DFT results

Crystal & Symmetry & Case & Theory & Result \\
\hline
Ca9CdO10 & C2/m & - & DFT-r2SCAN & depth of the in-gap state of the self-trapped hole 1.23 eV; hole self-trapping energy 0.51 eV \\
C₂NRe₆ (001) & No. 63 & - & DFT-r2SCAN & electron work function 5.9 eV \\
Ag2Hg2InV3O12 & Cc & elements: metals & DFT-r2SCAN & formation energy E_f of the most favorable swap defect between two different elements 0.17 eV \\
TiNb2Co2NiSi3 & Pnma & (031) surface, no spin & DFT-r2SCAN & surface energy 3.0 J/m2 \\
BeAl2SiC3 & R3m & - & DFT-r2SCAN & crystallographic density D_x 2.97 g/cm^3; E_coh 5.65 eV per atom \\
N₂₄Re₁₀Ta₅Ti & No. 12 & - & DFT-r2SCAN & crystallographic density D_x 11.90 g/cm^3; energy above the convex hull of competing phases 28 meV/atom; E_coh 6.42 eV per atom; N(E_F) 0.24 per eV per atom \\
Nb₁₂O₁₉Rb₄ (001) & No. 139 & - & DFT-r2SCAN & surface energy 0.2 J/m2 \\
B₄C₂KN₃ & No. 63 & neutral N vacancy (V_N), N-rich & DFT-r2SCAN & defect formation energy 6.9 eV \\